Within r2SCAN, N replacing O near the interface between an Al2O3 overlayer and GaN(0001) (1.8 Å into the amorphous Al2O3 from interface 2, the N face, (000-1), of GaN against Al2O3, at a site bonded to 3 Al) (remark: one site in one model; includes a wider rearrangement of the stack; the same calculation in HSE06 missed its lab check) is found to have a defect effective U parameter centered on charge state +1 of -0.17 eV.
Within HSE06, oxygen interstitial close to the amorphous HfO2/amorphous InGaZnO4 interface (1.6 Å into the amorphous InGaZnO4 from interface 1, bonded to 1 In + 1 O + 1 Zn at charge 0, bonded to 1 Hf + 1 In + 1 Zn at charge -2) (remark: one site in one model; includes a wider rearrangement of the stack; not converged with the cell's size; this method missed its lab check) is found to have a defect effective U parameter centered on charge state -1 of -1.05 eV.
a near-interfacial V_Si center in a Si4O5N2-on-Si(001) stack (3.4 Å into the Si from interface 1, at a site bonded to 4 Si) was studied in HSE06 (remark: one site in one model; a nearby site is lower; a lower state of another sort isn't counted; a broken-symmetry spin state; this method missed its lab check), where its defect effective U parameter centered on charge state +1 equals 0.22 eV and its defect effective U parameter centered on charge state 0 equals 0.65 eV.
Within TASK, interstitial hydrogen near the SiO2/Ge(001) heterointerface (1.0 Å into the amorphous SiO2 from interface 2, bonded to 1 O at charge +1, bonded to 1 Ge at charge -1) (remark: one site in one model; its rebonding leaves an atom further out short of a bond; the H stays a proton, with its electrons on the stack's own atoms; its depth differs with its charge; the same calculation in HSE06 missed its lab check) is found to have a defect effective U parameter centered on charge state 0 of -0.49 eV.
an extra hydrogen atom in an interstitial position near the Al2O3/SiC(0001) boundary (4H polytype) (5.1 Å into the 4H-SiC from interface 2, the C face, (000-1), of 4H-SiC against Al2O3, bonded to 1 C + 1 Si at charge +1, bonded to 3 Si at charge -1) was studied in HISS (remark: one site in one model; the same calculation in HSE06 missed its lab check), where its defect effective U parameter centered on charge state 0 equals -1.02 eV.
Within TASK, interstitial C near the interface between nitrided SiO2 and the polar faces of 4H-SiC (1.2 Å into the amorphous SiO2 from interface 1, the Si face, (0001), of 4H-SiC against nitrided SiO2, bonded to 1 C + 1 H at charge +2, bonded to 1 C + 1 H + 2 Si at charge -2) (remark: one site in one model; the defect moves or rebonds away from this site; not converged with the cell's size; the same calculation in HSE06 missed its lab check) is found to have a defect effective U parameter centered on charge state +1 of 0.11 eV.
O interstitial near the a-Al2O3/β-Ga2O3(-201) interface (4.2 Å into the β-Ga2O3 from interface 1, bonded to 2 O at charge +2, bonded to 3 Ga at charge -2) was studied in HSE06 (remark: one site in one model; its depth differs with its charge; this method missed its lab check), where its defect effective U parameter centered on charge state +1 equals 0.74 eV and its defect effective U parameter centered on charge state 0 equals 2.06 eV.
Within TASK, arsenic vacancy near the Al2O3/In0.5Ga0.5As(110) interface (5.0 Å into the In0.5Ga0.5As from interface 1, the upper (110) face of In0.5Ga0.5As against Al2O3, at a site bonded to 2 Ga + 2 In) (remark: one site in one model; includes a wider rearrangement of the stack; the same calculation in HSE06 missed its lab check) is found to have a defect effective U parameter centered on charge state 0 of -0.54 eV.
H_i near the interfaces of the Hf0.5Zr0.5O2/SiO2/Si(001) stack (2.3 Å into the amorphous Hf0.5Zr0.5O2 from interface 2, the first interface of SiO2 with Hf0.5Zr0.5O2, bonded to 1 O at charge +1, bonded to 2 Hf at charge -1) was studied in HSE06 (remark: one site in one model; includes a wider rearrangement of the stack; the H stays a proton, with its electrons on the stack's own atoms; not converged with the cell's size; this method missed its lab check), where its defect effective U parameter centered on charge state 0 equals -1.70 eV.
an oxygen vacancy close to the interface between amorphous SiO2 and (-201) β-Ga2O3 (6.1 Å into the β-Ga2O3 from interface 1, at a site bonded to 4 Ga) was studied in r2SCAN (remark: one site in one model; not converged with the cell's size; the same calculation in HSE06 missed its lab check), where its defect effective U parameter centered on charge state +1 equals -0.90 eV.
a Ga vacancy near the interface of SiO2 on the polar faces of Al0.25Ga0.75N (3.2 Å into the Al0.25Ga0.75N from interface 1, the metal face, (0001), of Al0.25Ga0.75N against SiO2, at a site bonded to 4 N) was studied in HSE06 (remark: one site in one model; this method missed its lab check), where its defect effective U parameter centered on charge state -1 equals 0.46 eV.
Within HISS, W on Hf's site near the interface of amorphous HfO2 on monolayer WS2 (2.2 Å into the amorphous HfO2 from interface 1, at a site bonded to 7 O) (remark: one site in one model; the defect moves or rebonds away from this site; the same calculation in HSE06 missed its lab check) is found to have a defect effective U parameter centered on charge state -1 of 1.17 eV.
oxygen interstitial close to the amorphous SiO2/amorphous InGaZnO4 interface (3.7 Å into the amorphous InGaZnO4 from interface 1, bonded to 1 O at charge +2, bonded to 2 Ga + 1 In at charge -2) was studied in HISS (remark: one site in one model; includes a wider rearrangement of the stack; the defect moves or rebonds away from this site; its depth differs with its charge; the same calculation in HSE06 missed its lab check), where its defect effective U parameter centered on charge state 0 equals 1.27 eV.
O-site N near the a-HfO2/a-In3GaZn2O8 interface (6.4 Å into the amorphous In3GaZn2O8 from interface 1, at a site bonded to 1 Ga + 2 In + 1 Zn) was studied in HSE06 (remark: one site in one model; includes a wider rearrangement of the stack; not converged with the cell's size; its depth differs with its charge; this method missed its lab check), where its defect effective U parameter centered on charge state +4 equals 0.47 eV and its defect effective U parameter centered on charge state +3 equals -0.40 eV.
interstitial O in amorphous InGaZnO4 (at a site where it rests at charge 0 as a peroxide ion, with O bonded to Ga at 1.87 Å, Zn at 2.24 Å, and O bonded to Zn at 2.02 Å, Zn at 2.17 Å, In at 2.31 Å) was studied in HSE06 (remark: a learned potential made the glass; not checked against measurements, and a related check on crystals missed; a single hole may be bound too weakly; one site in one model; includes a lasting rearrangement of the glass), where its effective correlation energy U_eff equals -0.67 eV.
a missing arsenic atom near the interface of Al0.25Ga0.75As coherently grown on GaAs(001) (5.0 Å into the Al0.25Ga0.75As from interface 1, at a site bonded to 1 Al + 3 Ga) was studied in r2SCAN (remark: one site in one model; includes a wider rearrangement of the stack; the same calculation in HSE06 missed its lab check), where its defect effective U parameter centered on charge state +1 equals 0.93 eV and its defect effective U parameter centered on charge state 0 equals -0.02 eV.